## tetragonal SnO$_2$(110) on cubic AlP(110)
r2SCAN+rVV10 with HSE06 band edges results
valence band lineup (SnO$_2$ measured from AlP): -1.94 eV
conduction band lineup (SnO$_2$ measured from AlP): -1.35 eV

## cubic CdS(110) on trigonal BaMg$_2$Sb$_2$(0001)
r2SCAN+rVV10 with HSE06 band edges results
valence band lineup (CdS measured from BaMg$_2$Sb$_2$): -1.18 eV
conduction band lineup (CdS measured from BaMg$_2$Sb$_2$): -0.240 eV

## Zn$_x$Cd$_{1-x}$Se (x = 0.25)/Zn$_{0.3125}$Cd$_{0.1875}$Mg$_{0.5}$Se$_{0.75}$Te$_{0.25}$ on a (001) Zn$_{0.25}$Cd$_{0.75}$Se substrate
HSE06 + SOC results
conduction band lineup (Zn$_{0.3125}$Cd$_{0.1875}$Mg$_{0.5}$Se$_{0.75}$Te$_{0.25}$ measured from Zn$_{0.25}$Cd$_{0.75}$Se): 0.744 eV
valence band lineup (Zn$_{0.25}$Cd$_{0.75}$Se measured from Zn$_{0.3125}$Cd$_{0.1875}$Mg$_{0.5}$Se$_{0.75}$Te$_{0.25}$): -0.0124 eV
theoretical band gap of Zn$_{0.25}$Cd$_{0.75}$Se: 1.54 eV
theoretical band gap of Zn$_{0.3125}$Cd$_{0.1875}$Mg$_{0.5}$Se$_{0.75}$Te$_{0.25}$: 2.27 eV

## cubic BaO(100)/P-AuBr(001) interface, fit 2
r2SCAN+rVV10 results
work of separation W$_{sep}$: 0.324 J/m^2
shortest nearest-neighbor distance across the interface: 2.91 Å
interface dipole Δ: -0.894 eV

## P42/mnm IrO2(110) on Fm-3m CaS(100)
r2SCAN+rVV10 results
shortest nearest-neighbor distance across the interface: 2.20 Å
interface dipole Δ: 2.14 eV

## SiO$_2$(001) [P4$_1$2$_1$2] on orthorhombic Si$_2$CN$_4$(100), fit 2
r2SCAN+rVV10 with HSE06 band edges results
valence band lineup (SiO$_2$ measured from Si$_2$CN$_4$): -1.70 eV
conduction band lineup (SiO$_2$ measured from Si$_2$CN$_4$): 0.0835 eV

## amorphous Hf2P2O9 on GaN
dielectric-dependent PBE0 results
remark: a learned potential made the glass
theoretical E$_g$ of the dielectric: 8.32 eV

## P4/mmm Ba2Nb5O9(001) on Fd-3m C(111), fit 2
r2SCAN+rVV10 results
shortest nearest-neighbor distance across the interface: 2.27 Å